The reaction C3H9Si* + H2 → C3H10Si + H* at a full inhibitor layer of (diethylamino)trimethylsilane (bound by SiMe3(NEt2) + H* → SiC3H9* + C4H11N; 2.8 per nm²) on amorphous SiO$_{2}$ with 4.1 OH/nm² (1.45 nm² cell, gas at 10 Pa) was studied in transition-state theory on optB88-vdW//r2SCAN+rVV10 (remark: r2SCAN+rVV10 missed its lab check on layers' densities and losses; one patch of a glass that a learned potential made; the loss may only thin the layer; the slab has a lower form), where its log10 of the net turnover frequency in s⁻¹ at 150 °C, neglecting competing reactions equals -26.6, its log10 of the net turnover frequency in s⁻¹ at 250 °C, neglecting competing reactions equals -20.9, its log10 of the net turnover frequency in s⁻¹ at 350 °C, neglecting competing reactions equals -17.1 and its log10 of the net turnover frequency in s⁻¹ at 450 °C, neglecting competing reactions equals -14.3. The reaction APTES → C9H22NO3Si* + H* (by N-H scission, opening one of the surface's Si-N bonds; APTES = (3-aminopropyl)triethoxysilane) on NH$_{2}$/NH-terminated amorphous Si$_{3}$N$_{4}$ (4.3 NH$_{2}$/nm², 4.3 NH/nm²) (1.16 nm² cell, gas at 10 Pa) was studied in transition-state theory on HSE06-D3(BJ)//r2SCAN+rVV10 (remark: r2SCAN+rVV10 missed its lab check on sticking probabilities; crowded by its periodic images; its edge-sharing tetrahedra may be unusually reactive; one patch of a glass that a learned potential made; the product can fall back, so it assumes a further step that takes 1 s; the slab has a lower form), where its log10 of the net turnover frequency in s⁻¹ at 150 °C, neglecting competing reactions equals -2.2, its log10 of the net turnover frequency in s⁻¹ at 250 °C, neglecting competing reactions equals -4.1, its log10 of the net turnover frequency in s⁻¹ at 350 °C, neglecting competing reactions equals -6.0 and its log10 of the net turnover frequency in s⁻¹ at 450 °C, neglecting competing reactions equals -7.3.